First-principles data

1. Al8Cu3Co3 (P-1), neutral cobalt-site vacancy (13-fold site), 28-atom cell: DFT-r2SCAN average displacement of first-nearest-neighbor atoms away from the defect site 0.008 Å, maximum host-atom displacement 0.127 Å
2. VWIr2 (P4/mmm), neutral W vacancy, 32-atom cell: DFT-r2SCAN average displacement of first-nearest-neighbor atoms away from the defect site -0.016 Å, maximum host-atom displacement 0.039 Å